First-principles data

According to PET-OMat-S (machine-learned potential), TiPdP (P-62m) has a volume per atom of 15 Å^3/atom.
According to AM05, MoN₃Ta₂ (R32) (-1% uniaxial strain along [0001]) has a density of electronic states g(E) within roughly 0.2 eV on either side of the Fermi level of 0.383 states/eV per atom.